Compound  Symmetry  System  Method  Remark  Volume [Å³ per atom]
CrCo5  Cmmm  -  PBEsol  doubtful  10.3
intermetallic TaNb₂Cr₂Mo  Cmmm  -  PBEsol  -  15.1
La2TaNbSe8  C2  -  HSE06  -  26.7
intermetallic BaCaPdGa  R3m  -  r2SCAN+SOC  -  33.3
CaMg5Se6  C2/m  -0.5% biaxial strain in the (100) plane  SevenNet-l3i5+D3(BJ) (machine-learned potential)  -  20.8
intermetallic Ca₃PtAl₃Sn₂  P-62m  -  r2SCAN  -  22.5
K₂YBiSeS₃  Pm  -  HSE06  -  27.4
Pb4SSe2Te  R3m  at 1.5 GPa  PBEsol  -  28.1
MgScPtZn  F-43m  -  HISS  -  17.1
ordered Hg₀.₈Zn₀.₂Se₀.₄Te₀.₆  R3m  biaxially strained by -3% in the (11-20) plane  r2SCAN  -  30.8
Y₄SbP₂Se  P2/m  -  HSE06  -  24.6
AlSnSbTe₄  R3m  -  rVV10  -  31.7